Simulation summary

crystal	case	functional	remark	result
polar orthorhombic (Pca21) Hf0.75Zr0.25O2 with Si on 3.12% of the cation sites	stress-free, one quasi-random Hf23Zr8SiO64 cell	r²SCAN+rVV10	-	Born effective charge Z* of Si (average) 4.38 e; Born effective charge Z* of Hf (average) 5.22 e; Born effective charge Z* of Zr (average) 5.29 e; Born effective charge Z* of O (average) -2.60 e
otherwise clean InAs(110)	reaction CH3* + H* → CH4(g) (recombinative desorption) at two bonded surface atoms (In-CH3 and As-H), 1.57 nm² cell	transition-state theory on rev-vdW-DF2//r²SCAN+rVV10	r2SCAN+rVV10 missed its lab check on barriers	decadic logarithm of the kinetic constant for passing over the barrier, k in s⁻¹, at 400 °C 2.6; decadic logarithm of the kinetic constant for passing over the barrier, k in s⁻¹, at 550 °C 4.5; decadic logarithm of the kinetic constant for passing over the barrier, k in s⁻¹, at 700 °C 5.8